DFT results

Co1 Ir1 W2 (space group Pmmm, no. 47) by DFT-PBEsol (remark: without LO-TO splitting) → ω_max(Γ) 240 1/cm
Ag1 H6 K2 Rh1 (space group P-3m1, no. 164) by PET-OMAD-S (machine-learned potential) (remark: without LO-TO splitting) → ω_max(Γ) 1836 1/cm
magnesium nitride (space group P63/mmc, no. 194), under biaxial strain of +1% in the (0001) plane by DFT-r2SCAN (remark: without LO-TO splitting) → ω_max(Γ) 706 1/cm
Cu1 Rh2 Ti1 (space group P4/mmm, no. 123) by DFT-HSE06 (remark: without LO-TO splitting) → ω_max(Γ) 244 1/cm